Computed values

Task: estimate the r²SCAN result for a Zn atom (bonded to 4 O at 1.93 to 1.99 Å) (the lower in coupling of 2 such) in a-GaZnO (Ga:Zn = 1:2) (melt-quench model no. 6, without defects) (remark: such values missed their lab check; a learned potential made the glass; the sign means little, as η is near 1).
Answer: quadrupole coupling C_Q of ⁶⁷Zn -13.0 MHz and field-gradient asymmetry η 0.91

Q: What does r²SCAN give for a Zn atom (neighbours O at 1.96, 2.02, 2.02 and 2.07 Å; nearest metal Zn at 3.17 Å; 2.24 Å from the defect) at interstitial H (charge +1; as a hydroxyl; nearest metals Zn at 2.2 Å, Zn at 2.5 Å, In at 2.6 Å, In at 2.6 Å and In at 2.8 Å) in amorphous In-Zn oxide (In:Zn = 1:2) (remark: such values missed their lab check; a learned potential made the glass)?
A: The quadrupole coupling C_Q of ⁶⁷Zn is -13.8 MHz and the field-gradient asymmetry η is 0.84.

Task: estimate the LAK on r2SCAN geometries result for a Zn atom (bonded to 4 O; 2.43 Å from the defect) at an O vacancy holding two H (charge +2; as one H on metal and a hydroxyl; the missing O was bonded to 1 Ga and 3 Zn; nearest metals Ga at 1.7 Å, Zn at 2.1 Å, Zn at 2.1 Å, Zn at 2.3 Å and Zn at 3.4 Å) in a-GaZnO (Ga:Zn = 1:5) (remark: such values missed their lab check; a learned potential made the glass).
Answer: quadrupole coupling C_Q of ⁶⁷Zn 18.4 MHz

Q: What does r²SCAN give for a Zn atom (bonded to 4 O at 1.92 to 2.11 Å) in a-InZnO (In:Zn = 1:5) (melt-quench model no. 5, without defects) (remark: such values missed their lab check; a learned potential made the glass)?
A: The quadrupole coupling C_Q of ⁶⁷Zn is -23.5 MHz and the field-gradient asymmetry η is 0.54.

Task: estimate the r²SCAN result for a Zn atom (bonded to 4 O; 3.52 Å from the defect) at an O vacancy (charge +2; the missing O was bonded to 1 Ga and 3 Zn; nearest metals Zn at 2.0 Å, Zn at 2.1 Å, Zn at 2.1 Å, Ga at 2.5 Å and Zn at 3.2 Å) in In-Ga-Zn oxide (amorphous, 1:3:6 metal atomic ratio) (remark: such values missed their lab check; a learned potential made the glass).
Answer: quadrupole coupling C_Q of ⁶⁷Zn 17.7 MHz and field-gradient asymmetry η 0.56

Task: estimate the HSE06 on r2SCAN geometries result for a Zn atom (bonded to 4 O at 1.94 to 1.97 Å) in In-Ga-Zn oxide (amorphous, 2:1:3 metal atomic ratio) (melt-quench model no. 6, without defects) (remark: such values missed their lab check; a learned potential made the glass).
Answer: quadrupole coupling C_Q of ⁶⁷Zn 17.9 MHz

Q: What does HSE06 on r2SCAN geometries give for a Zn atom (bonded to 4 O; 3.71 Å from the defect) at an O vacancy holding one H (charge +1; as H on metal; the missing O was bonded to 1 Ga and 3 Zn; nearest metals Zn at 1.9 Å, Zn at 1.9 Å, Ga at 2.0 Å, Zn at 2.4 Å and Zn at 3.7 Å) in a-GaZnO (Ga:Zn = 1:1) (remark: such values missed their lab check; a learned potential made the glass)?
A: The quadrupole coupling C_Q of ⁶⁷Zn is 32.9 MHz.